1. Ba2Sc2O5 (barium scandium oxide) (space group P4/mmm, no. 123): r2SCAN (remark: doubtful) directionally averaged hole effective mass (harmonic mean) 1.215 m₀